DFT results

formula	space group	case	theory	remark	result
reaction iPr-dad* + O* → CH3CH(CH3)NCHCHNC(CH3)CH3* + OH* on Ni(111)	-	iPr-dad: 1,4-diisopropyl-1,4-diazabutadiene	harmonic transition-state theory on RPBE//rev-vdW-DF2	-	log₁₀(k_1/s⁻¹), forward step, per site with θ = 1 for each adsorbed reactant, T = 200 °C 3.6; log₁₀(k_1/s⁻¹), forward step, per site with θ = 1 for each adsorbed reactant, T = 300 °C 5.3; log₁₀(k_1/s⁻¹), forward step, per site with θ = 1 for each adsorbed reactant, T = 400 °C 6.5; log10 of the reverse rate coefficient in s⁻¹ per surface site at 300 °C, for unit coverages of the reacting species 3.8
TaN	P-62m	Re migration by the vacancy mechanism, on Ta's site, paired with a vacancy of Ta	PBEsol on r²SCAN geometries	not checked against measurements; activation energies built on it missed their lab check	energy barrier for migration parallel to [001] 3.95 eV; upper limit of the migration energy within the (001) plane 5.47 eV; upper bound on the 3D migration barrier 5.80 eV; E_saddle,max (solute hops) − E_min (solute–vacancy pair) 3.05 eV
SiO2(101) (α-cristobalite, 4.9 single silanols/nm²)	-	band of the O-H stretch of hydrogen-bonded OH bonded to Si (the lower in wavenumber of 2 such; one mode per cell) at the reacting site after the step Hf-O-H* + InMe3 → Hf-O-InMe2* + CH4 (earlier: HfCl4 binds at O-H and loses Cl as HCl, then H2O replaces the grafted group's Cl with OH, releasing HCl (three times)), cell covering 1.6 square nanometres	GGA-PBEsol	the product may have lower forms	average length of the stretching bonds 1.022 angstrom
hydroxylated (0001) surface of α-Al2O3 at a bridging OH coverage of 15.3 nm⁻²	-	band of the Al-O stretch of OH bonded to two Al (one mode per cell) at the reacting site after the step O-H* + RuCp2 → O-Ru(C5H5)* + CpH, cell covering 1.4 square nanometres	r²SCAN+rVV10	such values missed their lab check in r2SCAN+rVV10; the product may have lower forms; less sure, as it couples to atoms that were held	harmonic vibrational frequency 628 cm-1
fluorinated monoclinic HfO2(-111), with 18.3 F per nm²	-	recoil ejection of HfF from the surface, kick along the outward normal to the group HfF as a whole with ligands that it shared with its neighbours, which has 3 Hf-O, 3 Hf-F and 1 F-Hf bonds to the surface and whose Hf lies 2.23 Å below the highest atom, 1.31 nm² cell at 0 K	r²SCAN	-	mean Bader charge on the bonded F neighbors before the kick -0.76 e; mean Bader charge on the bonded Hf neighbors before the kick 2.74 e; mean Bader charge on the bonded O neighbors before the kick -1.27 e
α-BeO	-	vacancy–boron complex (V_Be–B_Be), charge -1, Cs symmetry, local vibrational mode: the only one, mainly a stretch of O-B	HSE06 at r²SCAN's lattice	its lab check passed, but had no case like this; may lie within the host's longitudinal optical band	harmonic frequency 1152 cm-1
wurtzite GaN co-doped with Mg (8.33% of cation sites) and Hf (8.33% of cation sites)	-	Ga40Mg4Hf4N48 SQS (one configuration), (0001) film strained biaxially by 0%, homogeneous +P to -P or reverse switching through the layered hexagonal structure	LDA	the same calculation in r2SCAN+rVV10 missed its lab check; real films switch at far lower fields	homogeneous-switching coercive field from the path's steepest slope, forward 35.4 MV/cm; intrinsic E_c from the steepest slope of the path (backward) 35.4 MV/cm
bare W(110)	-	N atom (in C12H30MoN4; bonded to 2 C and Mo) of reacted Mo(NtBu)2(NMe2)2 (split into C10H24MoN3 (on W) and C2H6N (on W)), coverage 0.67 per nm²	r²SCAN+rVV10	other products may be lower	d_N-C 1.45 angstrom; d_N-Mo 1.99 angstrom; z coordinate relative to the highest non-hydrogen atom of the slab without adsorbate 3.6 angstrom